Simulation summary

Ag3Li3Sn2 [Pmm2] by PET-OMAD-S (machine-learned potential) -> Hill shear modulus 34.39 GPa, VRH Young's modulus 86.37 GPa
SnSSe, 2D form by PET-OMat-S (machine-learned potential) -> lowest zone-centre optic mode frequency (negative when imaginary) 129.9 cm^-1
In2NP [#156] by PET-OMAD-S (machine-learned potential) -> volume 20 Å3/atom
BiSbO4 [#65], at 4 GPa by GGA-PBE -> a-axis lattice constant 7.137 angstrom, b-axis lattice constant 7.337 angstrom, length of lattice vector c 3.298 angstrom, mass per unit volume 7.592 g cm⁻³, mean distance to the closest neighbouring atom 2.062 angstrom, minimum first-shell distance around O 1.961 angstrom
Pt2ZnCoO4 [#10] by GGA-PBEsol -> volume 11 Å3/atom
ScGaN2 [#12] by TPSS -> calculated lowest direct bandgap 1.350 eV
Ti6SeS5 [#187] by GGA-PBEsol -> volume 15 Å3/atom
Sn [#206], uniaxial strain ε = +1% along [001] by rev-vdW-DF2 -> DOS within ~0.2 eV of EF 0.318 states/eV per atom, strain energy Es 0.475 meV/atom, σ_uniaxial (tensile > 0) 0.422 GPa
CrFe2 [#69] by GGA-PBEsol -> longest Cr–X distance (X = first-shell neighbor) 2.425 angstrom
CoF2 [#136], under biaxial strain of -3.6% in the (001) plane, other dimensions fixed by r²SCAN -> mean distance to the closest neighbouring atom 1.936 angstrom, minimum first-shell distance around Co 1.936 angstrom, longest Co–X distance (X = first-shell neighbor) 2.018 angstrom
Ga2AlBP4 [#6] by RPBE+D3 -> calculated lowest direct bandgap 0.831 eV
CoPb3Bi [#136] by GGA-PBE -> max. atomic spin moment ms 1.060 Bohr magnetons